Simulation summary

A Ga atom (bonded to 5 O; 2.73 Å from the defect) at an O vacancy (charge +2; the missing O was bonded to 3 In and 1 Ga; nearest metals In at 2.4 Å, In at 2.6 Å, Ga at 2.7 Å, In at 3.0 Å and Zn at 3.6 Å) in reduced-density amorphous InGaZnO4 (ρ = 4.75 g cm⁻³) was studied in r²SCAN (remark: not checked against measurements; a learned potential made the glass; the structure isn't a minimum in HSE06; includes a lasting rearrangement of the glass; without the cell's charged background, about 0.2 eV higher per unit of positive charge; with the core hole its sign may differ), where its initial-state Ga 1s core-level shift (CLS) from the mean Ga binding energy in the defect-free film equals 0.37 eV and its initial-state contribution to the Ga 1s binding energy shift, referenced to the same atom with no defect present equals 0.06 eV.